Calculated properties

Crystal, Space group, Method, Heat of formation [eV atom⁻¹]
BaOs₂B₂ (barium osmium boride), I4/mmm, r2SCAN meta-GGA, -0.3
rubidium hexafluoroplatinate(IV), P3̄m1, r2SCAN meta-GGA, -2.4